Computed values

crystal  case  theory  remark  d_avg of the bonds involved in the stretching mode [Å]
(101)-oriented alpha-cristobalite SiO2 with 4.9 Q3 Si-OH surface sites per nm²  band of the antisymmetric Si-C stretch of CH3 bonded to Si (mixed with the rock of CH3 bonded to Si; skeletal bend at Si bonded to two C, N and O; one mode per cell) at the reacting site after the step O-H* + SiMe3(NC4H8) → O-SiMe2(NC4H8)* + CH4, in-plane cell area of 1.6 nm²  DFT-PBEsol  the product may have lower forms  1.857